Task: estimate the LAK on r²SCAN geometries result for an O atom (bonded to 2 In, 1 Ga and 1 Zn; to 1 In, 1 Ga and 1 Zn without the defect; 3.74 Å from the defect) at an O vacancy holding two H (charge +2; as one H on metal and a hydroxyl; the missing O was bonded to 3 Zn; nearest metals Zn at 1.8 Å, Zn at 2.2 Å, Zn at 2.5 Å, Zn at 3.2 Å and In at 3.7 Å) in amorphous InGaZnO<sub>4</sub> quenched at 270 K/ps (remark: such values missed their lab check; a learned potential made the glass).
Answer: ¹⁷O quadrupolar coupling constant C_Q 1.81 MHz